compound	system	theory	remark	result
gas-phase reaction Mo(NtBu)2(StBu)2 + H2 → Mo(NtBu)2H(StBu) + tBuSH	-	ωB97M-V//PBE0-D3(BJ)	not checked against measurements	activation enthalpy at 298 K (one step, from separated reactants) 131.7 kJ/mol; Gibbs energy of activation at 298 K and 1 bar (one step, from separated reactants) 166 kJ/mol; Gibbs energy of activation at 500 K and 1 bar (one step, from separated reactants) 190 kJ/mol; Gibbs energy of activation at 700 K and 1 bar (one step, from separated reactants) 215 kJ/mol
ligand substitution in aqueous medium ([TaO(OH)₃(H₂O)₂] + H⁺ + HCO₃⁻ ⇄ [Ta(HCO₃)(OH)₄(H₂O)] + H₂O)	ligand, in any protonation state: carbonate	PBE0-D3(BJ)/SMD//B3LYP-D4 with 12 explicit outer waters	not checked against measurements, and ωB97M-V/SMD's mean absolute error on binding constants is 1.8 log units	log10 of the equilibrium constant at 25 °C 5.9
*RhCl(PF₃)₂ + *Al(CH₃)₂ → *Al(CH₃)₂Cl + *Rh(PF₃)₂ on the mixed Al/Rh-terminated RhAl(110) surface	-	harmonic transition-state theory on r2SCAN+rVV10//rev-vdW-DF2	the same calculation in rev-vdW-DF2 missed its lab check on barriers; only an estimate, as no saddle converged	log10 of the backward rate constant in s⁻¹ (300 °C, per site at unit coverages) 6.1
a 3-atom Ta cluster on bare WC(0001), ending in W	lowest form found, unreacted with the surface	PBEsol	the same calculation in r2SCAN+rVV10 missed its lab check	binding energy per atom against isolated adatoms (positive if bound) 0.68 eV; energy to detach one atom as an isolated adatom 1.28 eV; energy per atom relative to the bulk metal 1.10 eV; binding energy per atom against free atoms (positive if bound) 7.84 eV
monoclinic (P21/c) HfO2 with Y on 12.5% of the cation sites and compensating vacancies on 3.12% of the O sites	stress-free, one quasi-random Hf28Y4O62 cell	r2SCAN+rVV10	-	density 9.418 g/cm³; effective polar phonon frequency 336 cm-1
Ge(100)-(2×1):H,OH with one of each on every dimer and all OH along the same edge of the row	O atom (in ClMoO2; bonded to Mo; one of 2 alike) of the adsorbed product of the step O-H* + MoO2Cl2 → O-MoO2Cl* + HCl, coverage 0.78 per nm²	r2SCAN ΔSCF on r2SCAN+rVV10 geometries	not checked against measurements; the product may have lower forms	initial-state part of the O 1s shift (relative to O bonded to Mo in gaseous MoO2Cl2) -1.24 eV
amorphous InGaZnO4	In atom (neighbours O at 2.09, 2.10, 2.11, 2.18 and 2.30 Å; nearest metal Ga at 2.99 Å; 5.13 Å from the defect) at an O vacancy (charge +1; the missing O was bonded to 1 In, 2 Ga and 1 Zn; nearest metals Ga at 2.0 Å, In at 2.4 Å, Ga at 2.5 Å, Ga at 2.8 Å and Zn at 2.9 Å)	LAK on r2SCAN geometries	not checked against measurements; a learned potential made the glass; it may ionize in a larger cell; the isotropic part lacks core polarization; this form is never the stable one in HSE06	isotropic ¹¹⁵In hyperfine coupling 156 MHz; principal ¹¹⁵In hyperfine value (smallest in size) 150 MHz; principal ¹¹⁵In hyperfine value (middle in size) 151 MHz; principal ¹¹⁵In hyperfine value (largest in size) 166 MHz
wurtzite-type AlN with scandium on 41.7% of the cation sites, filling adjoining basal planes sequentially	stress-free, Al28Sc20N48 cell	r2SCAN+rVV10	the same calculation in HSE06 missed its lab check	calculated band gap (counting any defect levels) 3.65 eV